First-principles data

Q: What does DFT-PBE give for a neutral S antisite on the Se site in ordered PbS₀.₂₅Se₀.₂₅Te₀.₅ (Pmm2, no. 25) (32-atom cell, from the pure elements) (remark: doubtful: it includes the strain energy of another functional's geometry)?
A: The defect formation energy is 0.11 eV.

Task: estimate the DFT-r2SCAN result for ordered Al₀.₁₂₅In₀.₃₇₅Ga₀.₅As (P3m1, no. 156) (remark: doubtful: it includes the strain energy of another functional's geometry).
Answer: enthalpy of formation -0.41 eV atom⁻¹

Q: What does DFT-PBEsol give for ZrNi₄As₂ (P4₂/mnm, no. 136)?
A: The density of states within about 0.4 eV of the Fermi energy is 0.721 states/eV per atom.

Task: estimate the DFT-PBE result for Pd.
Answer: incompressibility 169 GPa
In experiments on it, the bulk modulus is 189 GPa (isothermal).

Q: What does r²SCAN+rVV10 give for the (1 0 0) face of CaAg (Cmcm, no. 63) (4.1 Å film) (remark: doubtful: it includes the strain energy of another functional's geometry)?
A: The γ_surf is 0.79 J m⁻².

Q: What does MACE-MPA-0 (machine-learned potential) give for a neutral N vacancy (site 1 of 2) in Ti4CN3 (Cmmm) (32-atom cell, from the pure elements)?
A: The defect formation energy is 2.98 eV.

Task: estimate the PET-OMat-S (machine-learned potential) result for TiMo₂WFe₈ (P3m1, no. 156).
Answer: elastic stiffness c44 77.40 GPa, highest Gamma-point phonon wavenumber of the calculated cell 369.2 cm^-1 and excess enthalpy over a mechanical mixture of P3m1 TiMo₃Fe₈ and P3m1 TiW₃Fe₈ -1.663 meV/atom

Task: estimate the HSE06@PBE result for the (1 0 0) face of InAl₂P₃ (I4̄m2, no. 119) (5.9 Å film).
Answer: E_vac − E_CBM 4.80 eV

Q: What does DFT-PBE give for the (0 0 1) face of CrB-type CaSi (7.7 Å film)?
A: The work function is 3.45 eV.

Task: estimate the DFT (LDA) result for a neutral Mg vacancy in MgZnO2 (R-3m) (under +2.4% of biaxial strain in the (0001) plane ({111} on the underlying cubic axes), 28-atom cell) (remark: doubtful: the moment doesn't fit the electron count, so bands are partly filled on this k-mesh).
Answer: net μ_spin per cell 1.774 μ_B and largest single-site spin moment (m_max) 0.140 μ_B

Q: What does DFT-PBEsol give for a Sn-on-Nb substitution in WC-type NbN (under +0.75% of biaxial strain in the (0001) plane, 25% Sn)?
A: The lattice parameter a is 2.956 Å, the cell length c is 2.954 Å, the mean distance between the dopant and its 6 nearest neighbours is 2.329 Å and the volume change per atom is 3.731 %.

Task: estimate the DFT-PBEsol result for ordered Mg₀.₂₅Cd₀.₂₅Zn₀.₅O (Amm2, no. 38) (remark: doubtful).
Answer: static k value 9.7

Task: estimate the PBE+D4 result for a neutral Bi antisite on the Te site (site 3 of 6) in BiSb₅Se₃Te₆ (P1, no. 1) (30-atom cell, from the pure elements) (remark: doubtful: it includes the strain energy of another functional's geometry).
Answer: defect formation energy 0.41 eV

Task: estimate the DFT-PBE result for the (112̄0) face of InBAs₂ (P3m1, no. 156) (3.8 Å film).
Answer: valence band maximum below the vacuum level 5.05 eV

Task: estimate the DFT-PBEsol result for the (1 1 0) face of ordered Hf₀.₅Zr₀.₅O₂ (I4₁/a, no. 88) (7.1 Å film).
Answer: valence band maximum below the vacuum level 5.85 eV

Q: What does DFT-PBEsol give for Y₂ScAlO₆ (R3, no. 146) (remark: doubtful)?
A: The electron effective mass m* is 1.64 m0.

Task: estimate the PBE+D3(BJ) result for a sheet of HfZrS4 (P2/m) (1 layer).
Answer: valence band maximum below the vacuum level 6.36 eV

Q: What does DFT-PBE give for the (1 1 0) face of zinc blende Sn₀.₅Ge₀.₅ (6.5 Å film, hydrogen-capped)?
A: The E_vac − E_CBM is 3.85 eV.

Q: What does r²SCAN+D3(BJ) give for ordered Al₀.₂₅Ga₀.₇₅As₀.₅P₀.₅ (Cmm2, no. 35)?
A: The excess enthalpy over a mechanical mixture of P4̄3m AlGa₃P₄ and P4̄3m AlGa₃As₄ is 6.823 meV/atom.

Task: estimate the PBE+D3 result for In substituting for Zn in CdZnSn2O6 (R3) (1 in 4) (remark: doubtful: it includes the strain energy of another functional's geometry).
Answer: ΔE_sub -0.10 eV

Q: What does DFT-PBE give for ordered Hf₀.₇₅Zr₀.₂₅C (Pm3̄m, no. 221) (remark: doubtful: it includes the strain energy of another functional's geometry)?
A: The excess enthalpy over a mechanical mixture of Fm3̄m HfC and Fm3̄m ZrC is 1.969 meV/atom.

Task: estimate the DFT-PBEsol result for the (101̄1) face of AgAl₄ (R3̄m, no. 166) (5.0 Å film).
Answer: work function 4.43 eV

Q: What does DFT-PBE give for a P-on-C substitution in LiC (Immm, no. 71) (1 in 16) (remark: doubtful: it includes the strain energy of another functional's geometry)?
A: The ΔE_sub is 1.56 eV.

Q: What does DFT-PBE give for the (010) surface of ZrNbZn2 (Amm2) (7.9 Å film)?
A: The calculated E_g is 0.00 eV.

Task: estimate the SevenNet-0+D3(BJ) (machine-learned potential) result for LaBiO₂I₂ (P4mm, no. 99) (remark: without LO-TO splitting).
Answer: top zone-centre optical mode 422 cm^-1

Q: What does RPBE give for a Ge-on-Si substitution in malayaite (CaSnSiO₅) (1 in 4)?
A: The calculated widest band gap in the vicinity of the Fermi level is 3.407 eV and the calculated energy gap between occupied and unoccupied states is 3.407 eV.

Task: estimate the HSE06@PBE result for the (0001) surface of layered hexagonal AlN (P63/mmc) (12.6 Å film).
Answer: valence band maximum below the vacuum level 6.16 eV
In the lab, AlN (P63mc) shows an ionisation energy of 9.5 eV (air-exposed epitaxial film, unchanged after sputter and anneal, synchrotron ARUPS).

Task: estimate the r²SCAN+rVV10 result for a neutral Si antisite on the Ni site (next to 2 Co, 4 Ge, 2 Ni and 2 Si) in CoNi₃SiGe₃ (Pm, no. 6) (32-atom cell, from the pure elements) (remark: doubtful: it includes the strain energy of another functional's geometry).
Answer: defect formation energy 2.24 eV

Task: estimate the DFT-PBEsol result for the (0 1 0) face of ordered Hf₀.₅Ti₀.₅Si (Pmc2₁, no. 26) (5.1 Å film).
Answer: density of states within about 0.2 eV of the Fermi energy 1.083 states/eV per atom

Q: What does DFT-PBE give for the (110) surface of Na2CdSi (F-43m) (12.3 Å film)?
A: The mean distance to the closest neighbouring atom is 2.911 Å, the separation of the film's two opposite outermost atomic planes is 14.32 Å and the closest atom–atom distance is 2.693 Å.

Task: estimate the DFT-r2SCAN result for the (110) surface of vacancy-ordered double perovskite Cs2PtBr6 (Fm-3m) (11.3 Å film).
Answer: E_vac − E_CBM 5.03 eV

Task: estimate the LAK result for a Pb-on-As substitution in RuSbAs (Pmn2₁, no. 31) (under -1% of biaxial strain in the (010) plane (on the ordered crystal's own axes), 1 in 8).
Answer: calculated energy gap between occupied and unoccupied states 0.000 eV